Calculated properties

compound, symmetry, system, functional, result
tetragonal CaLa2CBi, P4/mmm, -, r²SCAN+SOC, density of states within about 0.4 eV of the Fermi level 0.484 states/eV per atom
tetragonal Zr2Ir2CoNiAl2, P-4m2, "point defect Ag_Ni, 1-in-4 replacement", r2SCAN meta-GGA, lattice constant a 4.423 Å; lattice constant c 6.278 Å; mean distance from the doped site to its 8 nearest neighbours 2.770 Å; change in volume per atom 1.480 %